Crystal & Space group & Method & Remark & Formation energy [eV per atom] \\
\hline
BaLi2HfSe4 & I-42m & DFT-LDA & doubtful: it includes the strain energy of another functional's geometry & -1.5 \\
Co3NiGa2 & P-3m1, trigonal & BEEF-vdW & - & -0.1 \\
PbMn2N3 & Cmcm & PET-OMat-S (machine-learned potential) & - & 0.0 \\
PdCuGa2 & P4/mmm & SevenNet-l3i5 (machine-learned potential) & - & -0.3 \\
TaPt5 & P-62m, hexagonal & DFT (PBEsol) & - & -0.5 \\
ZrC12 & Fm-3m, cubic & SevenNet-0 (machine-learned potential) & - & 1.4 \\
Ga2Bi2Se5 & P-3m1, trigonal & PET-OMat-S (machine-learned potential) & doubtful: it includes the strain energy of another functional's geometry & -0.3 \\
Ta2Nb2VN5 & P-6m2, hexagonal & r2SCAN meta-GGA & - & -1.3 \\
CdZn4SeTe4 & Imm2 & HSE06 hybrid DFT & - & -0.7 \\
BaDyO6I & P312 & SevenNet-0 (machine-learned potential) & - & -2.0 \\
Au4Sn & I4/m, tetragonal & r2SCAN meta-GGA & - & 0.0 \\
Sr3Mg4Y & P4/mmm, tetragonal & DFT (PBEsol) & - & -0.1 \\